DFT results

Within PBEsol, Al4 Co4 Ge1 Si3 [I4mm] is found to have a longitudinal speed of sound in a polycrystal of 7.020 km/s, a transverse speed of sound in a polycrystal of 3.873 km/s and an elastic Debye temperature of 543.5 K.
Al6 Pt5 Ru1 [C2/m] was studied in PBEsol (remark: doubtful: it relaxed to a cell whose proportions differ from the given one's by over 8%), where its longitudinal speed of sound in a polycrystal equals 4.726 km/s, its transverse speed of sound in a polycrystal equals 2.182 km/s and its elastic Debye temperature equals 302.9 K.
Within PET-OMAD-S (machine-learned potential), H6 Li1 Na2 Rh1 [Fm-3m] is found to have a longitudinal speed of sound in a polycrystal of 5.434 km/s, a transverse speed of sound in a polycrystal of 3.391 km/s and an elastic Debye temperature of 527.4 K.
Ag5 La1 [F-43m] was studied in PET-OMat-S (machine-learned potential), where its longitudinal speed of sound in a polycrystal equals 3.358 km/s, its transverse speed of sound in a polycrystal equals 1.510 km/s and its elastic Debye temperature equals 183.9 K.
Within PBEsol, Ag2MnZrSe4 [Fmm2] is found to have a longitudinal speed of sound in a polycrystal of 3.442 km/s, a transverse speed of sound in a polycrystal of 1.117 km/s and an elastic Debye temperature of 128.2 K.
Within MACE-MPA-0 (machine-learned potential), In1 O1 Sc3 [Pm-3m] is found to have a longitudinal speed of sound in a polycrystal of 5.947 km/s, a transverse speed of sound in a polycrystal of 3.513 km/s and an elastic Debye temperature of 442.5 K.
Co1 Ni2 P6 Si3 [C2] was studied in PBEsol, where its longitudinal speed of sound in a polycrystal equals 6.734 km/s, its transverse speed of sound in a polycrystal equals 3.219 km/s and its elastic Debye temperature equals 424.0 K.
antiperovskite Ba₃SnO was studied in PBEsol, where its longitudinal speed of sound in a polycrystal equals 3.677 km/s, its transverse speed of sound in a polycrystal equals 2.182 km/s and its elastic Debye temperature equals 228.3 K.
Within MACE-MPA-0 (machine-learned potential), TaNb6Ag [Pm-3] is found to have a longitudinal speed of sound in a polycrystal of 4.750 km/s, a transverse speed of sound in a polycrystal of 2.278 km/s and an elastic Debye temperature of 289.6 K.
Within PBEsol, Zr6Cr3NiIr2 [Cmmm] is found to have a longitudinal speed of sound in a polycrystal of 5.102 km/s, a transverse speed of sound in a polycrystal of 2.555 km/s and an elastic Debye temperature of 334.4 K.
Al1 Cu1 S1 Se1 [Cm] was studied in PBEsol, where its longitudinal speed of sound in a polycrystal equals 5.031 km/s, its transverse speed of sound in a polycrystal equals 2.353 km/s and its elastic Debye temperature equals 291.5 K.
Within PET-MAD-S 1.6 (machine-learned potential), Cu1 Mo1 Ti1 Zr1 [F-43m] is found to have a longitudinal speed of sound in a polycrystal of 5.252 km/s, a transverse speed of sound in a polycrystal of 2.731 km/s and an elastic Debye temperature of 358.7 K.
Ge1 O8 Zr3 [P-43m] was studied in rigid-ion Morse (force field), where its longitudinal speed of sound in a polycrystal equals 7.912 km/s, its transverse speed of sound in a polycrystal equals 3.854 km/s and its elastic Debye temperature equals 580.5 K.
Cu1 Li2 S4 Sb1 [I-4] was studied in PBEsol, where its longitudinal speed of sound in a polycrystal equals 4.396 km/s, its transverse speed of sound in a polycrystal equals 2.264 km/s and its elastic Debye temperature equals 275.8 K.
Within PBEsol, Mn1 O2 Sr2 Te2 Zn1 [Cm] is found to have a longitudinal speed of sound in a polycrystal of 3.974 km/s, a transverse speed of sound in a polycrystal of 2.143 km/s and an elastic Debye temperature of 251.0 K.
Ni1 Pd2 Sc6 Zn3 [Cmmm] was studied in PBEsol, where its longitudinal speed of sound in a polycrystal equals 5.186 km/s, its transverse speed of sound in a polycrystal equals 2.725 km/s and its elastic Debye temperature equals 350.5 K.
Al2 Bi1 O8 Sb1 [Immm] was studied in HSE12, where its longitudinal speed of sound in a polycrystal equals 7.564 km/s, its transverse speed of sound in a polycrystal equals 4.271 km/s and its elastic Debye temperature equals 646.5 K.
Co2 In1 Mn1 [Fm-3m] was studied in HSE06 (remark: doubtful), where its longitudinal speed of sound in a polycrystal equals 4.634 km/s, its transverse speed of sound in a polycrystal equals 2.751 km/s and its elastic Debye temperature equals 364.1 K.
Within EAM (force field), ZrTiMoPd [F-43m] is found to have a longitudinal speed of sound in a polycrystal of 5.197 km/s, a transverse speed of sound in a polycrystal of 2.209 km/s and an elastic Debye temperature of 283.4 K.
Cu1 Ga1 Zr6 [Pm-3] was studied in SevenNet-l3i5 (machine-learned potential), where its longitudinal speed of sound in a polycrystal equals 4.265 km/s, its transverse speed of sound in a polycrystal equals 1.886 km/s and its elastic Debye temperature equals 232.0 K.
Within HISS, As1 Cd1 Ge2 Mg1 P3 [P1] is found to have a longitudinal speed of sound in a polycrystal of 5.575 km/s, a transverse speed of sound in a polycrystal of 3.092 km/s and an elastic Debye temperature of 363.1 K.
Within PET-MAD-S 1.6 (machine-learned potential), Au1 Cu4 Rh1 [F-43m] is found to have a longitudinal speed of sound in a polycrystal of 4.369 km/s, a transverse speed of sound in a polycrystal of 2.180 km/s and an elastic Debye temperature of 311.2 K.
Ca2AlTaO6 [Fm-3m] was studied in SevenNet-l3i5 (machine-learned potential), where its longitudinal speed of sound in a polycrystal equals 7.586 km/s, its transverse speed of sound in a polycrystal equals 4.244 km/s and its elastic Debye temperature equals 621.2 K.
Ca4 Se3 Sr2 Te3 [C2/m] was studied in PBEsol, where its longitudinal speed of sound in a polycrystal equals 4.232 km/s, its transverse speed of sound in a polycrystal equals 2.481 km/s and its elastic Debye temperature equals 264.2 K.